Simulation summary

1. clean Si(001)-2x1, reaction SiH2(g) → SiH2* (addition to dangling bonds; the Si atom bridges the two sites) at the two atoms of one dimer (bare Ge and bare Ge), 2.36 nm² cell: r2SCAN+rVV10 (remark: a structure isn't fully relaxed) zero-point vibrational contribution to the energy of reaction, with the separated reactants as the zero of energy and the product as the final state 0.16 eV
2. CrB-type ZrSi: r2SCAN + spin-orbit coupling + Boltzmann transport (remark: the same calculation in r2SCAN missed its lab check) electron-phonon resistivity at 673 K along [100] 38.0 micro-ohm cm, b-axis phonon-limited resistivity at 673 K 36.8 micro-ohm cm, phonon-limited electrical resistivity along c at 673 K 28.8 micro-ohm cm, orientationally averaged phonon-limited resistivity at 673 K 34.0 micro-ohm cm
3. one molybdenum atom on an unsupported hexagonal BN monolayer with a 21.8° tilt boundary of five- and seven-membered rings, with B-B bonds: HSE06+rVV10 on r2SCAN+rVV10 geometries (remark: the same calculation in r2SCAN+rVV10 missed its lab check) maximum binding energy over all sites, relative to the free atom (positive = bound) 0.61 eV, ETS − E_free atom for penetration through the sheet 2.67 eV, energy of the most strongly bound site measured from the adatom state on the pristine sheet -0.38 eV, transition-state energy for passing through the sheet, relative to an adatom on the pristine sheet 2.90 eV
4. CH4 adsorbed on 4H-SiC(0001), with one H on each top Si atom, coverage 1.02 per nm², intact: HSE06-D3//r2SCAN+rVV10 (remark: not checked against measurements) electronic adsorption energy ΔE_ads, exothermic negative -0.13 eV
5. a-Si2N2O (NH2: 1.7 nm⁻², OH: 3.4 nm⁻², NH: 3.4 nm⁻²), tetrakis(ethylmethylamido)hafnium adsorbed, 1.18 nm² cell, gas at 10 Pa: transition-state theory on ωB97M-V//r2SCAN+rVV10 (remark: not checked against measurements; crowded by its periodic images; one patch of a glass that a learned potential made; the slab has a lower form) log10 θ_mol,eq (fractional, non-reactive) at 250 °C -5.8
6. disordered RuO2 layer on Ru(0001), with 3.8 OH per nm² (a model of ruthenium's native oxide), reaction Ru(tmm)(CO)3 → C7H5O3Ru* + H* (by C-H scission; Ru(tmm)(CO)3 = tricarbonyl(trimethylenemethane)ruthenium), 1.57 nm² cell, gas at 10 Pa: transition-state theory on r2SCAN+rVV10 (remark: this method missed its lab check on sticking probabilities; includes a change of the surface's moments; one patch of a glass that a learned potential made; the adsorbed molecule has a nearly broken bond; with estimated vibrations) log₁₀ of the Arrhenius prefactor for the surface reaction starting from the adsorbed state, in s⁻¹, at 250 °C 14.5, log10 of the first-order rate constant for reaction of the adsorbed species, in s⁻¹, at 250 °C 1.4
7. Si3N4 (space group P63/m), β-Si3N4-type structure, in uniaxial strain normal to (10-10), lateral lattice held: r²SCAN volumetric strain at a tensile strain of 24% 24.0 %
8. a-HfO2 slab with 6.7 surface OH per nm², reaction O-H* + Ru(EtCp)2 → O-Ru(EtCp)* + EtCpH (Ru(EtCp)2 = bis(ethylcyclopentadienyl)ruthenium) at a full inhibitor layer of ethanol (bound by EtOH + OH* → C2H5O* + H2O; 5.9 per nm²), less one molecule per cell,, 1.19 nm² cell, gas at 10 Pa: transition-state theory on ωB97M-V//r2SCAN+rVV10 (remark: not checked against measurements; an unconfirmed saddle; one patch of a glass that a learned potential made; with estimated vibrations) lg(r_net / s⁻¹) per site, competing pathways excluded, T = 150 °C -27.6, lg(r_net / s⁻¹) per site, competing pathways excluded, T = 250 °C -21.7, lg(r_net / s⁻¹) per site, competing pathways excluded, T = 350 °C -17.9
9. the aqueous equilibrium [WO(O2)2(H2O)2] ⇌ [WO(O2)2(OH)(H2O)]⁻ + H⁺, ligand, in any protonation state: peroxide: ωB97M-V/SMD//B3LYP-D4 with no outer waters and a literature proton hydration energy (remark: this method missed its lab check; the method's mean absolute error on like measurements is 4.1 log units) acidity constant pK_a at 25 °C -5.2, standard Gibbs free energy of reaction at 25 °C -29.7 kJ/mol
10. metathesis reaction SnCl2 + BH3 → SnHCl + BH2Cl in the gas phase: collision-limit rate theory on PBE0-D3(BJ)//ωB97X-D3(BJ) (remark: not checked against measurements; no saddle was found, and the real rate may be far lower) log10 of an upper bound on the high-pressure-limit rate coefficient in cm³ molecule⁻¹ s⁻¹ at 100 °C -15.3, log10 of an upper bound on the high-pressure-limit rate coefficient in cm³ molecule⁻¹ s⁻¹ at 200 °C -13.8, log10 of an upper bound on the high-pressure-limit rate coefficient in cm³ molecule⁻¹ s⁻¹ at 300 °C -12.9, log10 of an upper bound on the high-pressure-limit rate coefficient in cm³ molecule⁻¹ s⁻¹ at 400 °C -12.2
11. the gas-phase dissociative ionization e⁻ + PHMe2 → PMe2⁺ + H + 2 e⁻: CCSD(T)//ωB97X-D3(BJ) (remark: not checked against measurements) thermodynamic energy threshold E_thr at 0 K 11.33 eV
12. reaction MoCp(CO)2(NO)(g) + 14/5 CH3OH(g) → Mo(s) + 3/5 CpH(g) + 29/5 HCHO(g) + HCN(g): ωB97M(2) with measured sublimation enthalpies (remark: the same calculation in ωB97M-V missed its lab check) ΔHr at 298 K 4.16 eV
13. TiN(111) covered by a complete O layer continuing the N sublattice, with H on one third of the O atoms, pyridine adsorbed, 0.93 nm² cell: RPBE//r2SCAN+rVV10 (remark: not checked against measurements) molecular adsorption energy (negative if bound) -0.07 eV
14. gaseous ruthenium tetroxide (RuO4), O atom (bonded to Ru; one of 4 alike), isolated molecule: r2SCAN ΔSCF on r2SCAN+rVV10 geometries (remark: its lab check passed, but lacked some of these elements) O 1s XPS binding energy on the vacuum scale with single-line experimental calibration 539.31 eV, O 1s XPS peak shift in binding energy, referenced to O with 2 bonded H neighbours in H2O vapour -0.59 eV, O 1s BE shift, initial-state part (reference: O bonded to 2 H in gas-phase H2O) 2.52 eV, O 1s BE shift due to final-state effects, referenced to O with 2 bonded H neighbors in H2O vapor -3.11 eV
15. an isolated pair of neutral O and P atoms, lowest electronic state found, relative to the separate atoms: scalar-relativistic PBE0 (remark: not checked against measurements) interaction energy ΔE_int at 0.35 Å 826.1 eV, interaction energy ΔE_int at 0.4 Å 584.5 eV, interaction energy ΔE_int at 0.45 Å 426.8 eV, interaction energy ΔE_int at 0.5 Å 321.1 eV, interaction energy ΔE_int at 0.6 Å 196.2 eV, interaction energy ΔE_int at 0.7 Å 122.3 eV
16. transition state of the gas-phase reaction Hf(CH3O)(MeCp)2(CH3) + Si(OH)(NH2)3 → Hf(OSi(NH2)3)(CH3O)(MeCp)(CH3) + MeCpH, singlet path; second reactant: a molecular model of a silanol on nitride; surface modeled: silicon nitride; MeCpH: 1-methylcyclopentadiene: ωB97X-D3(BJ) bond-forming H···C distance 1.36 Å, Mayer bond order of the forming H-C bond 0.52
17. gas-phase reaction AuMe3(PMe3) → AuMe2(PMe3) + Me: ωB97M-V//PBE0-D3(BJ) (remark: not checked against measurements) BDE_298 244.4 kJ/mol, Gibbs free energy change of the reaction at 298 K and 1 bar 190 kJ/mol, Gibbs free energy change of the reaction at 500 K and 1 bar 153 kJ/mol, Gibbs free energy change of the reaction at 700 K and 1 bar 116 kJ/mol
18. a-Al2O3 slab with 7.2 surface OH per nm², reaction O-H* + HfCl4 → O-HfCl3* + HCl at a full inhibitor layer of ethanol (bound by EtOH + OH* → C2H5O* + H2O; 5.4 per nm²), less one molecule per cell,, 1.11 nm² cell: ωB97M-V//r2SCAN+rVV10 (remark: not checked against measurements; one patch of a glass that a learned potential made; the slab has a lower form) transition-state energy relative to the separated reactants -0.75 eV, activation energy from the adsorbed state 0.92 eV, increase in TS energy caused by the inhibitor, relative to the uninhibited surface, each at its best site 1.17 eV, ΔEr for forming the adsorbed products from the non-interacting reactants -0.80 eV, reaction energy to the fully separated products, referenced to the separated reactants -1.10 eV
19. polar orthorhombic HfO2 (S.G. 29, Pca21), 3.12% O site vacancies, uncompensated, (001) film at -2% biaxial strain, Hf32O62 cell: r²SCAN (remark: not checked against measurements) εr^S (static, mean) 20.4, out-of-plane static dielectric constant at fixed strain 21.3, ⟨ε∞⟩ 5.06, long-axis (a) static dielectric constant, strain-clamped 18.2, strain-clamped static dielectric constant εbb 21.7, polar-axis (c) static dielectric constant, strain-clamped 21.3
20. amorphous Ta2O5 with 4.7 OH per nm², reaction O-H* + RuCp2 → O-Ru(C5H5)* + CpH (RuCp2 = bis(cyclopentadienyl)ruthenium), 1.27 nm² cell, gas at 10 Pa: transition-state theory on r2SCAN+rVV10 (remark: this method missed its lab check on sticking probabilities; one patch of a glass that a learned potential made; the slab has a lower form) Arrhenius activation energy referenced to the adsorbed state at 250 °C 1.40 eV, log₁₀ of the Arrhenius prefactor for the surface reaction starting from the adsorbed state, in s⁻¹, at 250 °C 12.1, log10 of the first-order rate constant for reaction of the adsorbed species, in s⁻¹, at 250 °C -1.4, log10(k_−1/s⁻¹) for the reverse step at 250 °C 8.8, log10 γ (γ = reaction probability per collision) at 250 °C -11.2
21. 8-formula-unit anatase TiO2 supercell with 1 Sn substituted for Ti, (001) film at 0% biaxial strain, space group P-42m, the ideal anatase cell's axes a ≤ b: LDA (remark: the same calculation in r2SCAN+rVV10 missed its lab check; r2SCAN+rVV10 missed a lab check of how strain shifts anatase's soft mode) soft-mode wavenumber along a 132 1/cm, soft-mode wavenumber along b 132 1/cm, soft-mode frequency (E ∥ c) 310 1/cm, fractional soft-mode contribution to ε_ion along a 0.14, soft-mode share of the b-axis lattice permittivity 0.14, fraction of the c-axis ionic permittivity due to the soft mode 0.35
22. NbOsTe4 (space group Pmn21), r2SCAN structure, axes a < b < c: r²SCAN (remark: without dispersion, so weakly bound layers or chains may lie too far apart) average Fermi velocity 2.89 ×10⁵ m/s
23. N2O adsorbed on bare Ge(100), with buckled dimers (p(2×2)), coverage 0.78 per nm², intact: rev-vdW-DF2//r2SCAN+rVV10 (remark: the same calculation in r2SCAN+rVV10 missed its lab check; at best metastable, as a reacted form is lower in r2SCAN+rVV10) electronic adsorption energy ΔE_ads, exothermic negative -0.22 eV
24. the gas-phase reaction SiCl(CH3)3 + Si(OCH3)(OSiH3)3 → Si(CH3)3(OSi(OSiH3)3) + CH3Cl, second reactant: a molecular model of a methoxy group; surface modeled: silica: transition-state theory with Eckart tunneling on PW6B95-D3(BJ)//ωB97X-D3(BJ) (remark: not checked against measurements; one step's saddle wasn't found in DFT) base-10 logarithm of the limiting high-pressure rate constant k∞ in cm³ molecule⁻¹ s⁻¹ at 100 °C -47.3, base-10 logarithm of the limiting high-pressure rate constant k∞ in cm³ molecule⁻¹ s⁻¹ at 200 °C -40.7, base-10 logarithm of the limiting high-pressure rate constant k∞ in cm³ molecule⁻¹ s⁻¹ at 300 °C -36.4, base-10 logarithm of the limiting high-pressure rate constant k∞ in cm³ molecule⁻¹ s⁻¹ at 400 °C -33.3